Computed values

## hydroxylated monoclinic ZrO2(-111), with 4.5 bridging OH per nm², Ru atom (bonded to 7 C) of intact adsorbed tricarbonyl(1,3-cyclohexadiene)ruthenium, coverage 0.75 per nm²
r²SCAN+rVV10 results
minimum Ru–C bond length: 1.90 Å
maximum bond distance r_max(Ru–C): 2.24 Å
Δz above the uppermost heavy atom of the adsorbate-free surface: 2.8 Å

## surface-hydroxylated (0001) α-Al2O3 (areal density of bridging OH = 15.3 nm⁻²), Ru atom (in a molecule with no bond to the surface; bonded to 7 C) of intact adsorbed tricarbonyl(1,3-cyclohexadiene)ruthenium, adsorbed at an areal density of 0.73/nm²
r²SCAN+rVV10 results
minimum Ru–C bond length: 1.90 Å
maximum bond distance r_max(Ru–C): 2.23 Å
Δz above the uppermost heavy atom of the adsorbate-free surface: 3.8 Å